Computed values

With r2SCAN, we obtain for Mg₅ZrAg₄ (space group P4/mmm, tetragonal) a ΔEf of -0.15 eV atom⁻¹.

With r2SCAN+rVV10, we obtain for Rb₂CaI₂Br₂ (space group I4/mmm, tetragonal) a ΔEf of -1.98 eV atom⁻¹.

With r2SCAN, we obtain for Sc₈Ga₂Ge (space group C2/m, monoclinic) a ΔEf of -0.43 eV atom⁻¹.

Calculations on RaYAuSe₃ (space group Cmcm, orthorhombic) with r2SCAN+rVV10 yield a ΔEf of -1.72 eV atom⁻¹.

Calculations on Tl₃USb₂Se₆ (space group C2/m, monoclinic) with r2SCAN+rVV10 yield a ΔEf of -0.65 eV atom⁻¹.

With r2SCAN+rVV10, we obtain for La8GeAs3Se4 (space group R-3m) a ΔEf of -2.01 eV atom⁻¹.

Calculations on Ga₂TeSeS (space group Cc, monoclinic) with r2SCAN+rVV10 yield a ΔEf of -0.61 eV atom⁻¹.

As measured, Sb2Te3 (R-3m) has a formation enthalpy of -0.121 eV/atom (reduced to 298 K from high-temperature data, EMF). With r2SCAN+rVV10, we obtain for Sb₂Te₃ (space group Fdd2, orthorhombic) a ΔEf of -0.04 eV atom⁻¹.

Calculations on BiPuCl6 (space group R-3) with r2SCAN+rVV10 yield a ΔEf of -1.81 eV atom⁻¹.

With r2SCAN+rVV10, we obtain for CuHPO3·2H2O (space group P21/c) a ΔEf of -1.25 eV atom⁻¹.

Calculations on AuScO₂ (space group P6₃/mmc, hexagonal) with r2SCAN yield a ΔEf of -2.43 eV atom⁻¹.

With r2SCAN, we obtain for LaAg₂Zn (space group Fm-3m, cubic) a ΔEf of -0.16 eV atom⁻¹.